Q: What does CCSD(T) embedded in RPA+ give for La migration by the interstitial mechanism in SiC (4H, charge +3) (remark: this method missed its lab check)?
A: The migration barrier (within the (0 0 1) plane) is 2.52 eV.

Q: What does HSE06 give for Li diffusing interstitially in monoclinic zirconia (+1 charge state)?
A: The migration barrier (within the (1 0 0) plane) is 1.10 eV.

Task: estimate the RPA+ on HSE06's orbitals result for F migration by the interstitial mechanism in InP (zinc-blende, charge -1) (remark: not checked against measurements).
Answer: migration barrier (in all three dimensions) 1.07 eV

Task: estimate the RPA+ on r2SCAN's orbitals result for Li migration by the interstitial mechanism in GaP (zinc-blende, charge +1).
Answer: migration barrier (in all three dimensions) 0.66 eV

Task: estimate the r2SCAN result for In diffusing interstitially in rhombohedral yttrium oxyfluoride (+1 charge state).
Answer: migration barrier (within the (0 0 1) plane) 1.46 eV and upper bound on the migration barrier (in all three dimensions) 2.78 eV

Q: What does HSE06 on a learned potential's paths give for Li diffusing interstitially in hexagonal lithium peroxide [P6_3/mmc] (ion charge: 1, path: the easiest)?
A: The migration barrier is 0.33 eV.

Task: estimate the HSE06 result for Ta diffusing interstitially in ordered zinc-blende SiGe (neutral, unpaired electrons: 1) (remark: If the spin changes on the way, to 3 unpaired electrons, the barrier in r2SCAN could be as low as 2.05 eV; If the spin changes on the way, to 3 unpaired electrons, the barrier in HSE06 could be as low as 2.01 eV).
Answer: migration barrier (in all three dimensions) 2.26 eV

Task: estimate the RPA+ on r2SCAN's orbitals result for Ca diffusing interstitially in corundum alumina (+2 charge state) (remark: this method missed its lab check).
Answer: migration barrier (in all three dimensions) 3.31 eV

Q: What does RPA+ on HSE06's orbitals give for B diffusing interstitially in β-silicon nitride (-1 charge state) (remark: this method missed its lab check)?
A: The migration barrier (along [0 0 1]) is 0.97 eV.

Q: What does RPA+ on r2SCAN's orbitals give for Mo diffusing interstitially in diamond-cubic germanium (neutral) (remark: At the highest saddle the closed shell isn't the lowest electronic state; If the spin changes on the way, to 2 unpaired electrons, the barrier in r2SCAN in the smaller cell could be as low as 0.80 eV; If the spin changes on the way, to 4 unpaired electrons, the barrier in r2SCAN could be as low as 0.80 eV; If the spin changes on the way, to 4 unpaired electrons, the barrier in HSE06 could be as low as 0.87 eV; r2SCAN's gap at that k-point is only 0.19 eV in one structure, and the RPA is unsure at small gaps)?
A: The migration barrier (in all three dimensions) is 1.30 eV.

Task: estimate the CCSD(T) embedded in RPA+ result for Zn migration by the interstitial mechanism in GaN (wurtzite, charge +2) (remark: this method missed its lab check).
Answer: migration barrier (within the (0 0 1) plane) 1.21 eV

Task: estimate the HSE06 result for vacancy-assisted diffusion of substitutional Al on Ga sites in zinc-blende gallium arsenide (-3 charge state).
Answer: migration barrier (in all three dimensions) 2.04 eV and top of the highest hop in which the guest moves 1.92 eV

Q: What does r2SCAN give for Mg diffusing interstitially in diamond-cubic silicon (+2 charge state)?
A: The migration barrier (in all three dimensions) is 1.08 eV.

Q: What does r2SCAN give for Br migration by the interstitial mechanism in BN [F-43m] (zinc-blende, charge -1)?
A: The migration barrier (in all three dimensions) is 4.20 eV.

Q: What does HSE06 on a learned potential's paths give for Zn diffusion via vacancies in tetragonal CdZn4Se5 [I-4m2] (ion charge: 2, path: the easiest)?
A: The migration barrier is 1.19 eV.

Task: estimate the HSE06 result for Cl diffusing interstitially in α-quartz germanium dioxide (+1 charge state) (remark: this method missed its lab check).
Answer: migration barrier (along [0 0 1]) 0.89 eV

Q: What does r2SCAN give for Ag diffusing interstitially in ordered crystalline IGZO (+1 charge state) (remark: this method missed its lab check)?
A: The migration barrier (along [0 1 0]) is 0.38 eV.

Task: estimate the HSE06 result for Y migration by the vacancy mechanism in AlN (wurtzite, on Al's site, paired with a vacancy of Al, charge -3) (remark: this method missed its lab check).
Answer: migration barrier (within the (0 0 1) plane) 2.88 eV

Task: estimate the r2SCAN on a learned potential's paths result for Ag diffusion via vacancies in cubic silver arsenate [P-43n] (ion charge: 1, path: the easiest).
Answer: migration barrier 0.07 eV

Task: estimate the r2SCAN on a learned potential's paths result for Mg diffusion via vacancies in brannerite-type magnesium metavanadate (ion charge: 2, path: the easiest).
Answer: migration barrier 1.06 eV

Task: estimate the RPA+ on r2SCAN's orbitals result for B diffusing interstitially in zircon-type hafnium silicate (-1 charge state) (remark: this method missed its lab check).
Answer: migration barrier (along [0 1 0]) 1.24 eV

Q: What does r2SCAN give for Br diffusing interstitially in zinc-blende aluminum arsenide (-1 charge state) (remark: not checked against measurements)?
A: The migration barrier (in all three dimensions) is 0.73 eV.

Q: What does r2SCAN give for vacancy-assisted diffusion of substitutional O on N sites in rock-salt titanium nitride?
A: The migration barrier (in all three dimensions) is 3.31 eV and the top of the highest hop in which the guest moves is 2.65 eV.

Q: What does r2SCAN give for vacancy-assisted diffusion of substitutional Cl on O sites in rutile tin dioxide (+3 charge state)?
A: The migration barrier (in all three dimensions) is 1.84 eV and the top of the highest hop in which the guest moves is 1.35 eV.

Q: What does HSE06 on a learned potential's paths give for P diffusing interstitially in monoclinic germanium phosphide (path: the easiest)?
A: The migration barrier is 0.40 eV.

Q: What does RPA+ on HSE06's orbitals give for P diffusing interstitially in rutile titanium dioxide (+5 charge state) (remark: In r2SCAN a form with the displaced host atom further from the guest, or the host further rearranged, lies up to 0.5 eV below the lowest compact form; this method missed its lab check)?
A: The migration barrier (along [0 0 1]) is 0.64 eV.

Task: estimate the r2SCAN result for Cl diffusing interstitially in bixbyite yttrium oxide (+1 charge state).
Answer: migration barrier (in all three dimensions) 1.58 eV

Q: What does HSE06 on a learned potential's paths give for Sn diffusion via vacancies in cubic PbSn3Te4 [Pm-3m] (ion charge: 2, path: the easiest)?
A: The migration barrier is 1.29 eV.

Q: What does r2SCAN give for Cu migration by the vacancy mechanism in ZnO [P63mc] (wurtzite, on Zn's site, paired with a vacancy of Zn, charge -2, unpaired electrons: 1)?
A: The migration barrier (within the (0 0 1) plane) is 1.08 eV, the top of the highest hop in which the guest moves is 1.04 eV and the upper bound on the migration barrier (in all three dimensions) is 1.16 eV.

Task: estimate the RPA+ on HSE06's orbitals result for Br diffusing interstitially in polar orthorhombic hafnium oxide (-1 charge state) (remark: In r2SCAN a form with the displaced host atom further from the guest, or the host further rearranged, lies up to 0.3 eV below the lowest compact form; this method missed its lab check).
Answer: migration barrier (along [0 0 1]) 1.14 eV

Task: estimate the CCSD(T) embedded in RPA+ result for Cl diffusing interstitially in bixbyite scandium oxide (+1 charge state) (remark: In earlier runs, with structures that HSE06 relaxed itself, its barrier was 2.03 eV, so r2SCAN's may not suit this or the later methods; this method missed its lab check).
Answer: migration barrier (in all three dimensions) 2.07 eV

Q: What does HSE06 on a learned potential's paths give for Ba migration by the interstitial mechanism in Ba2Ta6O15(TeO3)2 [C2/m] (charge: 2, path: the easiest)?
A: The migration barrier is 5.52 eV.